Calculations on cubic IrAgO3 (Fd-3m, cubic) with PBE (remark: doubtful: it includes the strain energy of another functional's geometry) yield a formation energy of -0.47 eV per atom.
With PBEsol, we obtain for orthorhombic Ni2Ge a formation energy of -0.37 eV per atom. When it is measured, the formation enthalpy is -26.3 kcal/mol (298 K).
With PBEsol, we obtain for orthorhombic BaPbHf2O6 (Pmm2, orthorhombic) a formation energy of -3.09 eV per atom.
Calculations on monoclinic ordered Si0.875Ge0.125 (Cm, monoclinic) with PBEsol yield a formation energy of 0.01 eV per atom.